Relaxed structures from a DFT study of C substituting for Si at the coincidence interface of B20 CoSi(001) with Ta-terminated WC-type TaN(0001)

They can include metastable forms and reference structures, such as a clean host or a free molecule. Learned potentials proposed many of the starting structures, and made any amorphous part.

A slab (CCo80N63Si79Ta84, net moment 1.4 μB), relaxed in r2SCAN with the first 74 atoms held:
307
Lattice="8.7644 0 0 -4.3822 17.5288 0 0 0 33.45" pbc="T T F"
N 7.292 2.448 13.733
N 1.429 2.474 13.706
N 4.379 2.505 13.719
N -0.018 4.941 13.67
N 2.913 4.954 13.697
N 5.825 4.983 13.695
N -1.473 7.415 13.727
N 1.437 7.44 13.696
N 0.001 9.927 13.716
N 5.828 0.007 13.765
N 4.38 7.473 13.751
N 2.921 9.933 13.775
N 5.842 9.959 13.778
N -1.463 12.439 13.833
N 1.44 12.474 13.785
N 0.008 15.025 13.794
N -1.473 17.503 13.765
N 4.363 17.49 13.776
N 4.381 12.469 13.867
N -2.93 14.991 13.857
N 2.909 14.967 13.851
Ta 2.89 1.722 15.095
Ta 7.297 4.138 15.067
Ta 2.886 6.648 15.109
Ta -1.422 9.074 15.103
Ta 0.023 1.628 15.238
Ta 1.437 4.118 15.25
Ta 4.364 4.226 15.189
Ta 0.008 6.552 15.202
Ta 2.894 11.606 15.223
Ta -1.439 14.159 15.224
Ta -0.01 16.723 15.237
Ta 2.881 16.682 15.194
Ta 5.803 1.726 15.277
Ta 5.821 6.644 15.283
Ta 1.441 9.048 15.258
Ta 4.381 9.159 15.267
Ta 0.008 11.543 15.253
Ta 1.414 14.095 15.29
Ta 5.857 11.592 15.386
Ta 4.412 14.145 15.418
Ta -2.922 16.674 15.365
Co 3.571 2.941 17.19
Co 7.95 3.071 17.195
Co 3.635 7.631 17.232
Co -0.873 7.708 17.216
Si 7.155 0.812 17.318
Si 2.756 5.24 17.264
Si 7.116 5.425 17.272
Si 2.671 0.666 17.35
Si 2.774 9.882 17.358
Si -1.777 9.964 17.398
Co 3.743 12.031 17.443
Co -0.918 12.128 17.419
Co -0.904 16.055 17.429
Co 3.705 16.214 17.409
Si 2.769 14.113 17.507
Si 1.381 12.011 17.594
Si -1.949 14.087 17.613
Si 1.373 16.198 17.593
Si 1.377 7.549 17.685
Si 1.378 2.992 17.815
Si 5.741 3.105 17.772
Co 0.522 5.383 17.993
Co 4.878 5.384 18.036
Si 5.742 7.591 17.963
Co 0.504 9.844 18.002
Co 4.888 0.867 18.053
Co 0.491 0.895 18.177
Co 0.541 14.1 18.211
Si -3.023 16.18 18.212
Co 4.858 9.792 18.264
Si 5.747 11.91 18.281
Co 4.791 14.097 18.467
Ta -0.011 1.605 6.521
Ta 2.911 1.606 6.519
Ta 5.832 1.606 6.52
Ta 1.45 4.12 6.5
Ta 4.372 4.12 6.501
Ta 7.293 4.12 6.5
Ta -0.01 6.638 6.503
Ta 2.912 6.638 6.505
Ta 5.832 6.639 6.506
Ta 1.452 9.15 6.526
Ta -1.471 9.15 6.527
Ta 4.373 9.15 6.531
Ta -0.01 16.633 6.549
Ta -0.009 11.65 6.553
Ta 2.914 11.65 6.557
Ta 5.833 11.65 6.559
Ta -1.471 14.141 6.567
Ta 1.452 14.141 6.565
Ta 4.373 14.141 6.571
Ta -2.932 16.632 6.553
Ta 2.912 16.632 6.551
N 1.449 2.449 7.983
N 4.372 2.449 7.983
N 7.293 2.448 7.983
N -0.011 4.961 7.968
N 2.911 4.962 7.969
N 5.832 4.962 7.97
N -1.471 7.473 7.981
N 1.451 7.473 7.98
N 4.373 7.474 7.984
N -0.009 9.979 8.008
N 2.914 9.98 8.012
N 5.833 9.98 8.014
N -1.471 12.477 8.037
N 1.453 12.477 8.035
N 4.374 12.478 8.041
N -2.932 14.971 8.042
N -0.01 14.971 8.037
N 2.914 14.971 8.04
N -1.472 17.47 8.013
N 1.451 17.47 8.013
N 4.372 17.469 8.015
Ta -0.011 1.618 9.41
Ta 2.91 1.619 9.406
Ta 5.832 1.619 9.409
Ta 1.45 4.126 9.386
Ta 4.371 4.127 9.386
Ta 7.293 4.126 9.384
Ta -0.01 6.635 9.389
Ta 2.912 6.636 9.391
Ta 5.832 6.636 9.394
Ta -1.47 9.142 9.415
Ta 1.452 9.142 9.416
Ta 4.373 9.143 9.423
Ta -0.009 11.644 9.446
Ta -2.932 16.642 9.449
Ta -0.01 16.644 9.441
Ta 2.912 16.643 9.445
Ta 2.914 11.645 9.453
Ta 5.834 11.645 9.458
Ta -1.471 14.144 9.464
Ta 1.452 14.144 9.46
Ta 4.374 14.143 9.473
N 7.291 2.449 10.849
N 1.445 2.458 10.848
N 4.374 2.459 10.848
N -0.008 4.959 10.83
N 2.909 4.96 10.833
N 5.829 4.967 10.833
N -1.474 7.462 10.847
N 1.449 7.468 10.844
N 4.375 7.471 10.854
N -0.005 9.97 10.874
N 2.915 9.971 10.885
N 5.831 9.977 10.888
N -1.473 12.474 10.918
N 1.453 12.477 10.909
N 4.378 12.478 10.93
N -2.933 14.976 10.931
N -0.009 14.978 10.913
N 2.916 14.972 10.923
N -1.475 17.475 10.885
N 1.45 17.483 10.885
N 4.374 17.475 10.892
Ta -0.015 1.62 12.31
Ta 2.909 1.627 12.287
Ta 5.83 1.63 12.315
Ta 1.448 4.129 12.283
Ta 4.371 4.137 12.278
Ta 7.288 4.126 12.259
Ta -0.012 6.624 12.279
Ta 2.912 6.63 12.274
Ta 5.829 6.634 12.3
Ta -1.472 9.127 12.297
Ta 1.456 9.131 12.315
Ta 4.377 9.137 12.333
Ta -0.007 11.636 12.345
Ta 2.91 16.648 12.345
Ta -0.01 16.66 12.341
Ta 2.917 11.637 12.357
Ta 5.835 11.64 12.387
Ta -1.467 14.144 12.375
Ta 1.453 14.145 12.37
Ta 4.375 14.142 12.411
Ta -2.934 16.648 12.371
Co 2.662 4.353 19.349
Co 7.03 4.378 19.321
Si 3.555 2.196 19.441
Si 7.914 2.229 19.432
Si 3.537 6.639 19.416
Si -0.823 6.657 19.399
Co -1.705 8.826 19.431
Co 2.614 8.779 19.384
Co 2.618 17.491 19.428
Si -0.801 11.05 19.537
Co -1.683 17.5 19.519
Si 3.514 11.029 19.58
Co 2.606 13.116 19.561
Si -0.811 15.352 19.627
Si 3.479 15.404 19.636
Co -1.71 13.167 19.664
Si 0.521 4.419 20.171
Si 4.905 4.427 20.194
Si 0.512 8.823 20.215
Si 0.515 0.048 20.332
Si 4.908 0.024 20.294
Co 1.415 2.176 20.328
Co 5.783 2.167 20.298
Co 1.404 6.554 20.293
Co 5.797 6.57 20.282
Si 4.908 8.811 20.308
Co 1.396 10.926 20.432
Si 0.518 13.182 20.378
Co 5.793 10.951 20.453
Si 4.893 13.184 20.496
Co -2.98 15.335 20.518
Co 1.388 15.306 20.481
Co 3.618 3.107 21.586
Co 7.973 3.119 21.566
Si 2.722 5.236 21.617
Si 7.099 5.247 21.608
Co -0.777 7.484 21.577
Co 3.589 7.475 21.588
Si 2.719 0.879 21.717
Si 7.092 0.883 21.666
Si -1.649 9.621 21.701
Si 2.712 9.6 21.708
Co -0.775 11.863 21.733
Co 3.558 11.854 21.729
Co -0.785 16.274 21.735
Co 3.591 16.275 21.709
Si -1.663 14.024 21.827
Si 2.698 14.009 21.801
Si 1.349 3.066 22.45
Si 5.739 3.059 22.465
Co 0.475 5.295 22.485
Co 4.86 5.288 22.505
Si 1.353 7.431 22.453
Si 5.733 7.419 22.459
Co 0.471 0.926 22.552
Co 4.867 0.938 22.583
Co 0.469 9.662 22.57
Co 4.852 9.662 22.584
Si 1.341 11.8 22.581
Si 5.724 11.807 22.59
Si -3.048 16.227 22.602
Si 1.326 16.202 22.57
Co 0.465 14.056 22.679
Co 4.837 14.069 22.672
Co 2.68 4.358 23.782
Co 7.043 4.377 23.778
Co -1.733 8.724 23.814
Co 2.655 8.728 23.838
Co 2.656 17.519 23.793
Co 2.653 0.013 23.906
Si 3.562 2.231 23.91
Si 7.934 2.241 23.88
Si -0.827 6.602 23.863
Si 3.555 6.596 23.867
Co -1.744 13.126 23.93
Co 2.632 13.123 23.924
Si -0.842 10.967 23.954
Si 3.538 10.966 23.967
Si -0.858 15.393 24
Si 3.527 15.39 23.997
Si 0.557 4.444 24.649
Si 0.468 0.076 24.74
Co 1.403 2.212 24.704
Si 4.919 4.413 24.68
Co 1.422 6.577 24.683
Co 5.797 6.567 24.7
Si 0.536 8.794 24.713
Si 4.918 8.796 24.725
Si 4.96 0.04 24.758
Co 5.851 2.187 24.773
Co 1.399 10.943 24.782
Co 5.79 10.938 24.773
Si 0.508 13.164 24.798
Si 4.892 13.198 24.803
Co 1.39 15.327 24.797
Co -2.992 15.385 24.819
Co 3.57 3.097 26.017
Co 7.929 3.219 25.983
Co -0.824 7.508 25.977
Co 3.565 7.493 25.983
Co -0.862 11.856 26.061
Co 3.535 11.88 26.067
Co -0.847 16.344 26.103
Co 3.43 16.343 26.099
Si 2.69 5.278 26.232
Si 2.645 0.93 26.309
Si 7.067 5.337 26.262
Si -1.71 9.626 26.302
Si 2.678 9.628 26.298
Si -1.75 14.031 26.335
Si 2.621 14.015 26.37
C 6.934 1.758 26.649
Co 0.078 1.082 26.781
Si 1.332 3.162 26.84
Co 0.511 5.346 26.793
Co 4.874 5.345 26.832
Co 5.284 0.872 26.861
Si 5.696 3.225 26.934
Si 1.329 7.489 26.866
Si 5.702 7.494 26.888
Co 0.486 9.678 26.864
Co 4.869 9.689 26.883
Si 1.296 11.849 26.944
Si 5.665 11.883 26.945
Co 0.413 14.011 26.922
Co 4.826 14.138 26.909
Si -3.163 16.369 26.95
Si 1.245 16.084 27.037

A slab (CCo80N63Si79Ta84, net moment 0.4 μB), relaxed in r2SCAN with the first 74 atoms held:
307
Lattice="8.7644 0 0 -4.3822 17.5288 0 0 0 33.45" pbc="T T F"
N 7.292 2.448 13.733
N 1.429 2.474 13.706
N 4.379 2.505 13.719
N -0.018 4.941 13.67
N 2.913 4.954 13.697
N 5.825 4.983 13.695
N -1.473 7.415 13.727
N 1.437 7.44 13.696
N 0.001 9.927 13.716
N 5.828 0.007 13.765
N 4.38 7.473 13.751
N 2.921 9.933 13.775
N 5.842 9.959 13.778
N -1.463 12.439 13.833
N 1.44 12.474 13.785
N 0.008 15.025 13.794
N -1.473 17.503 13.765
N 4.363 17.49 13.776
N 4.381 12.469 13.867
N -2.93 14.991 13.857
N 2.909 14.967 13.851
Ta 2.89 1.722 15.095
Ta 7.297 4.138 15.067
Ta 2.886 6.648 15.109
Ta -1.422 9.074 15.103
Ta 0.023 1.628 15.238
Ta 1.437 4.118 15.25
Ta 4.364 4.226 15.189
Ta 0.008 6.552 15.202
Ta 2.894 11.606 15.223
Ta -1.439 14.159 15.224
Ta -0.01 16.723 15.237
Ta 2.881 16.682 15.194
Ta 5.803 1.726 15.277
Ta 5.821 6.644 15.283
Ta 1.441 9.048 15.258
Ta 4.381 9.159 15.267
Ta 0.008 11.543 15.253
Ta 1.414 14.095 15.29
Ta 5.857 11.592 15.386
Ta 4.412 14.145 15.418
Ta -2.922 16.674 15.365
Co 3.571 2.941 17.19
Co 7.95 3.071 17.195
Co 3.635 7.631 17.232
Co -0.873 7.708 17.216
Si 7.155 0.812 17.318
Si 2.756 5.24 17.264
Si 7.116 5.425 17.272
Si 2.671 0.666 17.35
Si 2.774 9.882 17.358
Si -1.777 9.964 17.398
Co 3.743 12.031 17.443
Co -0.918 12.128 17.419
Co -0.904 16.055 17.429
Co 3.705 16.214 17.409
Si 2.769 14.113 17.507
Si 1.381 12.011 17.594
Si -1.949 14.087 17.613
Si 1.373 16.198 17.593
Si 1.377 7.549 17.685
Si 1.378 2.992 17.815
Si 5.741 3.105 17.772
Co 0.522 5.383 17.993
Co 4.878 5.384 18.036
Si 5.742 7.591 17.963
Co 0.504 9.844 18.002
Co 4.888 0.867 18.053
Co 0.491 0.895 18.177
Co 0.541 14.1 18.211
Si -3.023 16.18 18.212
Co 4.858 9.792 18.264
Si 5.747 11.91 18.281
Co 4.791 14.097 18.467
Ta -0.01 1.605 6.521
Ta 2.911 1.606 6.52
Ta 5.832 1.606 6.52
Ta 1.45 4.12 6.5
Ta 4.372 4.12 6.501
Ta 7.293 4.12 6.5
Ta -0.01 6.638 6.503
Ta 2.912 6.638 6.504
Ta 5.832 6.638 6.506
Ta -1.471 9.15 6.527
Ta 1.452 9.15 6.526
Ta 4.373 9.15 6.531
Ta -0.01 16.633 6.549
Ta -0.009 11.65 6.553
Ta 2.914 11.65 6.557
Ta 5.833 11.65 6.559
Ta -1.471 14.141 6.567
Ta 1.452 14.141 6.565
Ta 4.373 14.141 6.571
Ta -2.932 16.632 6.553
Ta 2.912 16.632 6.551
N 1.449 2.449 7.983
N 4.372 2.449 7.983
N 7.293 2.448 7.983
N -0.011 4.961 7.968
N 2.911 4.962 7.969
N 5.832 4.962 7.97
N -1.471 7.473 7.981
N 1.451 7.473 7.981
N 4.373 7.474 7.984
N -0.009 9.979 8.008
N 2.914 9.98 8.012
N 5.833 9.98 8.014
N -1.471 12.477 8.038
N 1.453 12.477 8.035
N 4.374 12.478 8.042
N -2.932 14.971 8.042
N -0.01 14.971 8.037
N 2.914 14.971 8.04
N -1.472 17.47 8.013
N 1.451 17.47 8.013
N 4.372 17.469 8.015
Ta -0.011 1.618 9.41
Ta 2.91 1.619 9.406
Ta 5.832 1.619 9.409
Ta 1.45 4.126 9.386
Ta 4.371 4.127 9.386
Ta 7.293 4.126 9.384
Ta -0.01 6.635 9.389
Ta 2.912 6.636 9.391
Ta 5.832 6.636 9.394
Ta -1.47 9.142 9.415
Ta 1.452 9.142 9.415
Ta 4.373 9.143 9.423
Ta -0.009 11.644 9.446
Ta -2.932 16.642 9.449
Ta -0.01 16.644 9.44
Ta 2.912 16.643 9.445
Ta 2.914 11.645 9.453
Ta 5.834 11.645 9.458
Ta -1.471 14.144 9.464
Ta 1.452 14.144 9.46
Ta 4.374 14.143 9.473
N 7.291 2.449 10.849
N 1.445 2.458 10.848
N 4.374 2.459 10.848
N -0.008 4.959 10.83
N 2.909 4.96 10.833
N 5.829 4.967 10.833
N -1.474 7.462 10.847
N 1.449 7.468 10.844
N 4.375 7.471 10.854
N -0.005 9.97 10.874
N 2.915 9.971 10.885
N 5.831 9.977 10.888
N -1.473 12.474 10.918
N 1.454 12.477 10.909
N 4.378 12.478 10.93
N -2.933 14.976 10.931
N -0.009 14.978 10.913
N 2.916 14.972 10.923
N -1.475 17.475 10.885
N 1.45 17.483 10.885
N 4.374 17.475 10.892
Ta -0.015 1.62 12.31
Ta 2.909 1.627 12.287
Ta 5.83 1.63 12.315
Ta 1.448 4.129 12.283
Ta 4.371 4.137 12.278
Ta 7.288 4.126 12.259
Ta -0.012 6.624 12.279
Ta 2.912 6.63 12.274
Ta 5.829 6.634 12.3
Ta -1.472 9.127 12.297
Ta 1.456 9.131 12.315
Ta 4.377 9.137 12.333
Ta -0.007 11.636 12.345
Ta 2.91 16.648 12.345
Ta -0.01 16.66 12.341
Ta 2.917 11.637 12.357
Ta 5.835 11.64 12.387
Ta -1.467 14.144 12.375
Ta 1.453 14.145 12.37
Ta 4.375 14.142 12.411
Ta -2.934 16.648 12.371
Co 2.654 4.357 19.345
Co 7.028 4.378 19.319
Si 3.553 2.196 19.436
Si 7.912 2.224 19.431
Si 3.534 6.642 19.413
Si -0.827 6.657 19.396
Co -1.704 8.827 19.433
Co 2.611 8.781 19.385
Co 2.623 17.484 19.429
Si -0.8 11.05 19.536
Co -1.683 17.501 19.516
Si 3.517 11.03 19.583
Co 2.613 13.118 19.564
Si -0.812 15.352 19.626
Si 3.49 15.404 19.65
Co -1.709 13.166 19.66
Si 0.515 4.415 20.169
Si 4.902 4.426 20.188
Si 0.511 8.829 20.217
Si 0.512 0.041 20.339
Si 4.909 0.021 20.288
Co 1.411 2.174 20.32
Co 5.786 2.16 20.294
Co 1.396 6.555 20.291
Co 5.795 6.572 20.278
Si 4.908 8.814 20.308
Co 1.401 10.929 20.438
Si 0.524 13.179 20.372
Co 5.796 10.95 20.456
Si 4.898 13.189 20.502
Co -2.977 15.339 20.514
Co 1.393 15.3 20.492
Co 3.603 3.116 21.571
Co 7.962 3.115 21.557
Si 2.714 5.241 21.61
Si 7.094 5.245 21.603
Co -0.772 7.482 21.574
Co 3.583 7.481 21.584
Si 2.715 0.88 21.697
Si 7.083 0.873 21.689
Si -1.645 9.621 21.702
Si 2.708 9.603 21.715
Co -0.757 11.866 21.73
Co 3.557 11.858 21.737
Co -0.766 16.27 21.74
Co 3.574 16.274 21.732
Si -1.654 14.027 21.809
Si 2.708 14.008 21.823
Si 1.336 3.063 22.439
Si 5.727 3.066 22.439
Co 0.469 5.299 22.48
Co 4.851 5.294 22.488
Si 1.351 7.432 22.46
Si 5.729 7.418 22.453
Co 0.466 0.922 22.567
Co 4.855 0.925 22.561
Co 0.471 9.66 22.581
Co 4.846 9.66 22.586
Si 1.351 11.801 22.604
Si 5.726 11.796 22.584
Si -3.053 16.21 22.602
Si 1.346 16.215 22.588
Co 0.48 14.052 22.672
Co 4.848 14.061 22.694
Co 2.646 4.369 23.766
Co 7.04 4.373 23.767
Co -1.729 8.709 23.805
Co 2.653 8.731 23.845
Co 2.649 0.012 23.857
Co 7.049 0.002 23.878
Si 7.923 2.245 23.87
Si 3.541 2.256 23.869
Si -0.83 6.591 23.863
Si 3.545 6.597 23.862
Co -1.721 13.11 23.871
Si -0.834 10.958 23.959
Si 3.544 10.977 23.991
Co 2.635 13.131 23.97
Si -0.846 15.372 23.996
Si 3.545 15.374 24.012
Si 4.924 0.089 24.724
Co 1.404 2.212 24.703
Co 5.794 2.229 24.69
Si 0.527 4.435 24.665
Si 4.914 4.437 24.662
Co 1.41 6.567 24.69
Co 5.795 6.565 24.686
Si 0.538 8.791 24.724
Si 4.912 8.771 24.718
Co 5.796 10.904 24.747
Si 0.51 0.056 24.751
Co 1.414 10.955 24.815
Si 0.465 13.175 24.81
Si 4.967 13.161 24.825
Co 1.391 15.34 24.802
Co -2.939 15.348 24.863
Co 3.55 3.167 25.963
Co 7.934 3.152 25.962
Co -0.828 7.489 25.975
Co 3.545 7.476 25.983
Co -0.866 11.782 26.065
Co 3.557 11.919 26.119
Co 3.528 16.261 26.101
Co -0.857 16.399 26.058
Si 2.671 5.282 26.25
Si 7.055 5.276 26.24
Si 7.049 0.935 26.265
Si 2.665 1.005 26.302
Si -1.724 9.591 26.314
Si 2.674 9.619 26.303
Si 2.648 14.041 26.361
C -1.904 14.963 26.732
Co 4.873 1.016 26.832
Co 0.483 5.332 26.812
Co 4.871 5.327 26.809
Co -0.037 14.218 26.807
Co 0.468 1.017 26.866
Si 1.31 3.16 26.863
Si 5.701 3.156 26.853
Si 1.313 7.478 26.877
Si 5.694 7.464 26.876
Co 4.846 9.627 26.867
Co 0.487 9.684 26.871
Co 5.2 14.055 26.939
Si 1.289 16.332 26.922
Si 5.728 11.725 26.952
Si 1.239 11.937 26.95
Si -3.113 16.425 27.014
